DFT results

Ta(NH2)(HF) adsorbate on an ε-TaN(10-11) slab with N termination | rev-vdW-DF2 (remark: this method missed its lab check; some starts fell apart, so it may be short-lived) | formation energy (against Ta(s), HF(g), NH3(g) and H2(g)) -1.22 eV
Rh(211) with adsorbed cyclo-CCHCHCHCH | RPBE//rev-vdW-DF2 (remark: the same calculation in rev-vdW-DF2 missed its lab check) | formation energy (against CH4(g) and H2(g)) 6.22 eV
chlorine interstitial in a-Ga2O3, at a site where it rests at charge -1 as a chloride ion, with Cl bonded to Ga at 2.20 Å, Fermi level at the conduction band minimum, against ½Cl2 | DD-PBE0 (remark: a learned potential made the glass; not checked against measurements; one site in one model) | formation energy (charge -1) -2.13 eV
F on O's site in amorphous In-Ga-Zn oxide (In:Ga:Zn = 2:1:1), at an O site originally bonded to In at 2.10 Å, In at 2.17 Å, In at 2.19 Å, In at 2.38 Å, Fermi level at the conduction band minimum, against ½F2 and ½O2 | DD-PBE0 (remark: a learned potential made the glass; not checked against measurements; one site in one model; the ion has left its site, so it's more like an interstitial near a neutral vacancy) | formation energy (charge -1) 0.35 eV